{"compound": "Sn2S2SeTe", "space_group": "P3m1", "system": "P3m1 order with 40% unlike pairs", "method": "PBE+D3(BJ)", "average volume per atom [Å3/atom]": 25.0}
{"compound": "ordered Cd₀.₂₅Zn₀.₇₅O", "space_group": "P4̄m2", "method": "MACE-MPA-0 (machine-learned potential)", "elastic stiffness constant C44 [GPa]": 46.32, "νH": 0.371, "polycrystalline P-wave velocity [km s⁻¹]": 5.239, "polycrystalline shear wave velocity [km s⁻¹]": 2.371, "elastic Debye temperature θD [K]": 334.7}
{"compound": "defect chalcopyrite CdAl2Se4", "space_group": "I-4", "system": "+0.8% biaxial strain in the (001) plane", "method": "DFT (PBEsol)", "a-axis lattice constant [angstrom]": 5.789, "lattice parameter c [angstrom]": 10.63, "mass per unit volume [g/cm³]": 4.494, "⟨dNN⟩ [angstrom]": 2.441, "minimum first-shell coordination distance d_min of Se [angstrom]": 2.407, "d_max from Se to its first coordination shell [angstrom]": 2.646, "measured": "unstrained CdAl2Se4 (defect chalcopyrite, I-4): a = 5.747, c = 10.68 Å (298 K); unstrained CdAl2Se4 (tetragonal, chalcopyrite type, I-4): density 4.54 g/cm³ (calculated from X-ray cell)"}
{"compound": "NaMo₂O₄", "space_group": "I4₁/amd", "method": "MS2", "remark": "doubtful: it includes the strain energy of another functional's geometry", "E_f [eV/atom]": -1.75}